Simulation summary

DFT-HSE06 predicts that a neutral phosphorus-site vacancy (V_P) (site 2 of 3) in a sheet of As4 Br3 P3 (30-atom cell) (remark: doubtful) has a calculated maximum bandgap in the neighbourhood of the Fermi energy of 0.778 eV.